Simulation summary

Task: estimate the DFT (r2SCAN) result for an isolated 0.48 nm thick (111) slab of gold (Fm-3m, cubic) (2 atomic layers) (remark: not checked against measurements).
Answer: formation energy per atom relative to the parent bulk crystal at 0 K 0.395 eV/atom and excess energy per unit nominal surface area at 0 K 0.86 J/m2

Q: What does RPBE on rescaled r2SCAN geometries give for an isolated 0.84 nm thick (100) slab of platinum silicide (Pnma, orthorhombic) (12 atomic layers, both faces Si-terminated and cut 0.96 Å above the next Pt layer) (remark: not checked against measurements)?
A: The formation energy per atom relative to the parent bulk crystal at 0 K is 0.291 eV/atom and the excess energy per unit nominal surface area at 0 K is 1.27 J/m2.

Q: What does RPBE on rescaled r2SCAN geometries give for a free-standing [100] nanowire (d = 1.03 nm) of aluminum (Fm-3m, cubic) (21 atoms per repeat) (remark: not checked against measurements)?
A: The formation energy per atom relative to the parent bulk crystal at 0 K is 0.407 eV/atom and the excess energy per unit nominal surface area at 0 K is 1.02 J/m2.

Task: estimate the DFT (r2SCAN) result for a free-standing [100] nanowire (d = 0.48 nm) of ruthenium aluminide (Pm-3m, cubic) (4 atoms per repeat, as Al2Ru2) (remark: not checked against measurements).
Answer: formation energy per atom relative to the parent bulk crystal at 0 K 1.927 eV/atom and excess energy per unit nominal surface area at 0 K 2.77 J/m2

Task: estimate the PBEsol on rescaled r2SCAN geometries result for a free-standing [110] nanowire (d = 0.47 nm) of scandium trialuminide (Pm-3m, cubic) (6 atoms per repeat, as Al4Sc2) (remark: not checked against measurements).
Answer: energy per atom relative to the bulk crystal at 0 K (excess atoms referenced to Sc metal) 1.493 eV/atom and excess energy normalised by nominal surface area (T = 0 K, extra atoms referred to scandium metal) 1.68 J/m2

Q: What does DFT (r2SCAN) give for a free-standing 1.74 nm thick (110) film of Ag (Fm-3m) (12 atomic layers) (remark: not checked against measurements)?
A: The formation energy per atom relative to the parent bulk crystal at 0 K is 0.132 eV/atom and the excess energy per unit nominal surface area at 0 K is 1.06 J/m2.

Q: What does RPBE on rescaled r2SCAN geometries give for an isolated 0.77 nm thick (100) slab of iridium (Fm-3m, cubic) (4 atomic layers) (remark: not checked against measurements)?
A: The formation energy per atom relative to the parent bulk crystal at 0 K is 0.635 eV/atom and the excess energy per unit nominal surface area at 0 K is 2.69 J/m2.

Q: What does DFT (r2SCAN) give for an isolated 0.88 nm thick (100) slab of cobalt monosilicide (P213, cubic) (16 atomic layers, both faces Co/Si-terminated and cut 0.87 Å above the next Co/Si layer) (remark: not checked against measurements; magnetic here, unlike the bulk, perhaps spuriously)?
A: The formation energy per atom relative to the parent bulk crystal at 0 K is 0.301 eV/atom and the excess energy per unit nominal surface area at 0 K is 2.01 J/m2.

Q: What does r2SCAN on rescaled PBEsol geometries give for a free-standing [110] nanowire (d = 0.93 nm) of cobalt aluminide (Pm-3m, cubic) (24 atoms per repeat, as Al12Co12) (remark: not checked against measurements)?
A: The formation energy per atom relative to the parent bulk crystal at 0 K is 0.831 eV/atom and the excess energy per unit nominal surface area at 0 K is 2.75 J/m2.

Q: What does RPBE on rescaled r2SCAN geometries give for a free-standing [110] nanowire (d = 1.16 nm) of rhodium silicide (P213, cubic) (54 atoms per repeat, as Rh27Si27) (remark: not checked against measurements)?
A: The formation energy per atom relative to the parent bulk crystal at 0 K is 0.465 eV/atom and the excess energy per unit nominal surface area at 0 K is 1.64 J/m2.

Task: estimate the PBEsol on rescaled r2SCAN geometries result for a free-standing [0001] nanowire (d = 0.73 nm) of osmium (P63/mmc, hexagonal) (13 atoms per repeat) (remark: not checked against measurements).
Answer: formation energy per atom relative to the parent bulk crystal at 0 K 2.110 eV/atom and excess energy per unit nominal surface area at 0 K 4.44 J/m2

Q: What does PBEsol on rescaled r2SCAN geometries give for an isolated 3.13 nm thick (001) slab of molybdenum disilicide (I4/mmm, tetragonal) (24 atomic layers, both faces Si-terminated and cut 1.29 Å above the next Mo layer) (remark: not checked against measurements)?
A: The formation energy per atom relative to the parent bulk crystal at 0 K is 0.140 eV/atom and the excess energy per unit nominal surface area at 0 K is 2.64 J/m2.

Task: estimate the RPBE on rescaled r2SCAN geometries result for an isolated 0.67 nm thick (100) slab of trimolybdenum silicide (Pm-3n, cubic) (5 atomic layers, both faces Mo/Si-terminated) (remark: not checked against measurements).
Answer: formation energy per atom relative to the bulk compound at 0 K (chemical potential of excess atoms taken from silicon in the diamond structure) 0.594 eV/atom and excess energy normalized by nominal surface area (T = 0 K, extra atoms referred to diamond-phase Si) 2.16 J/m2

Task: estimate the DFT (r2SCAN) result for a free-standing 0.43 nm diameter [110] nanowire of TaAs (I41md) (4 atoms per repeat, as Ta2As2) (remark: not checked against measurements; magnetic here, unlike the bulk, perhaps spuriously).
Answer: formation energy per atom relative to the parent bulk crystal at 0 K 1.734 eV/atom and excess energy per unit nominal surface area at 0 K 1.70 J/m2

Q: What does DFT (r2SCAN) give for a free-standing 0.82 nm diameter [001] nanowire of TiSi (Pnma) (18 atoms per repeat, as Ti9Si9) (remark: not checked against measurements; magnetic here, unlike the bulk, perhaps spuriously)?
A: The formation energy per atom relative to the parent bulk crystal at 0 K is 0.890 eV/atom and the excess energy per unit nominal surface area at 0 K is 1.99 J/m2.

Q: What does RPBE on rescaled r2SCAN geometries give for an isolated 0.61 nm thick (111) slab of cobalt disilicide (Fm-3m, cubic) (6 atomic layers, both faces Si-terminated and cut 0.77 Å above the next Co layer) (remark: not checked against measurements)?
A: The formation energy per atom relative to the parent bulk crystal at 0 K is 0.328 eV/atom and the excess energy per unit nominal surface area at 0 K is 1.26 J/m2.

Task: estimate the RPBE on rescaled r2SCAN geometries result for an isolated 1.17 nm thick (10-10) slab of ruthenium (P63/mmc, hexagonal) (10 atomic layers, both faces Ru-terminated and cut 0.78 Å above the next layer) (remark: not checked against measurements).
Answer: formation energy per atom relative to the parent bulk crystal at 0 K 0.401 eV/atom and excess energy per unit nominal surface area at 0 K 2.73 J/m2

Q: What does PBEsol on rescaled r2SCAN geometries give for a free-standing 0.7 nm thick (110) film of Ta (Im-3m) (3 atomic layers) (remark: not checked against measurements)?
A: The formation energy per atom relative to the parent bulk crystal at 0 K is 0.826 eV/atom and the excess energy per unit nominal surface area at 0 K is 2.61 J/m2.

Q: What does DFT (r2SCAN) give for a free-standing 0.46 nm diameter [10-10] nanowire of WC (P-6m2) (8 atoms per repeat, as W4C4) (remark: not checked against measurements; partly reconstructed from the ideal cut)?
A: The formation energy per atom relative to the parent bulk crystal at 0 K is 2.157 eV/atom and the excess energy per unit nominal surface area at 0 K is 3.79 J/m2.

Q: What does PBEsol on rescaled r2SCAN geometries give for an isolated 2.97 nm thick (111) slab of niobium (Im-3m, cubic) (31 atomic layers) (remark: not checked against measurements)?
A: The formation energy per atom relative to the parent bulk crystal at 0 K is 0.196 eV/atom and the excess energy per unit nominal surface area at 0 K is 2.61 J/m2.

Task: estimate the PBEsol on rescaled r2SCAN geometries result for a free-standing [110] nanowire (d = 1.24 nm) of tantalum phosphide (I41md, tetragonal) (36 atoms per repeat, as Ta18P18) (remark: not checked against measurements; partly reconstructed from the ideal cut).
Answer: formation energy per atom relative to the parent bulk crystal at 0 K 0.682 eV/atom and excess energy per unit nominal surface area at 0 K 2.18 J/m2

Task: estimate the PBEsol on rescaled r2SCAN geometries result for a free-standing 1.21 nm diameter [110] nanowire of TiN (Fm-3m) (36 atoms per repeat, as Ti18N18) (remark: not checked against measurements).
Answer: formation energy per atom relative to the parent bulk crystal at 0 K 0.557 eV/atom and excess energy per unit nominal surface area at 0 K 2.87 J/m2

Task: estimate the PBEsol on rescaled r2SCAN geometries result for an isolated 1.87 nm thick (101) slab of copper dialuminide (I4/mcm, tetragonal) (30 atomic layers, both faces Al-terminated and cut 0.34 Å above the next Cu layer) (remark: not checked against measurements).
Answer: formation energy per atom relative to the parent bulk crystal at 0 K 0.128 eV/atom and excess energy per unit nominal surface area at 0 K 1.33 J/m2

Q: What does r2SCAN on rescaled PBEsol geometries give for an isolated 0.4 nm thick (111) slab of cobalt (Fm-3m, cubic) (2 atomic layers) (remark: not checked against measurements)?
A: The formation energy per atom relative to the parent bulk crystal at 0 K is 0.759 eV/atom and the excess energy per unit nominal surface area at 0 K is 2.28 J/m2.

Q: What does DFT (r2SCAN) give for a free-standing [010] nanowire (d = 0.58 nm) of iridium monosilicide (Pnma, orthorhombic) (6 atoms per repeat, as Ir3Si3) (remark: not checked against measurements; magnetic here, unlike the bulk, perhaps spuriously)?
A: The formation energy per atom relative to the parent bulk crystal at 0 K is 1.395 eV/atom and the excess energy per unit nominal surface area at 0 K is 2.27 J/m2.

Q: What does DFT (r2SCAN) give for an isolated 1.78 nm thick (101) slab of tungsten disilicide (I4/mmm, tetragonal) (18 atomic layers, both faces Si-terminated and cut 0.99 Å above the next W layer) (remark: not checked against measurements)?
A: The formation energy per atom relative to the parent bulk crystal at 0 K is 0.213 eV/atom and the excess energy per unit nominal surface area at 0 K is 2.26 J/m2.

Task: estimate the PBEsol on rescaled r2SCAN geometries result for a free-standing 1.2 nm diameter [100] nanowire of PtAl (P213) (38 atoms per repeat, as Al19Pt19) (remark: not checked against measurements).
Answer: formation energy per atom relative to the parent bulk crystal at 0 K 0.591 eV/atom and excess energy per unit nominal surface area at 0 K 1.97 J/m2

Task: estimate the PBEsol on rescaled r2SCAN geometries result for an isolated 1.05 nm thick (110) slab of rhodium aluminide (Pm-3m, cubic) (5 atomic layers) (remark: not checked against measurements).
Answer: formation energy per atom relative to the parent bulk crystal at 0 K 0.322 eV/atom and excess energy per unit nominal surface area at 0 K 2.07 J/m2

Task: estimate the RPBE on rescaled r2SCAN geometries result for an isolated 0.76 nm thick (111) slab of ruthenium monosilicide (Pm-3m, cubic) (9 atomic layers, both faces Si-terminated) (remark: not checked against measurements).
Answer: formation energy per atom relative to the bulk compound at 0 K (chemical potential of excess atoms taken from silicon in the diamond structure) 0.287 eV/atom and excess energy normalized by nominal surface area (T = 0 K, extra atoms referred to diamond-phase Si) 1.38 J/m2

Task: estimate the PBEsol on rescaled r2SCAN geometries result for an isolated 0.56 nm thick (10-10) slab of palladium silicide (P-62m, hexagonal) (7 atomic layers, both faces Pd-terminated and cut 0.34 Å above the next Si layer) (remark: not checked against measurements).
Answer: formation energy per atom relative to the parent bulk crystal at 0 K 0.546 eV/atom and excess energy per unit nominal surface area at 0 K 1.76 J/m2

Q: What does DFT (r2SCAN) give for an isolated 0.56 nm thick (10-10) slab of molybdenum phosphide (P-6m2, hexagonal) (4 atomic layers, unlike faces with the top one P-terminated) (remark: not checked against measurements)?
A: The formation energy per atom relative to the parent bulk crystal at 0 K is 0.715 eV/atom and the excess energy per unit nominal surface area at 0 K is 2.23 J/m2.

Q: What does RPBE on rescaled r2SCAN geometries give for an isolated 0.84 nm thick (001) slab of nickel monosilicide (Pnma, orthorhombic) (12 atomic layers, both faces Si-terminated and cut 0.59 Å above the next Ni layer) (remark: not checked against measurements)?
A: The formation energy per atom relative to the parent bulk crystal at 0 K is 0.308 eV/atom and the excess energy per unit nominal surface area at 0 K is 1.68 J/m2.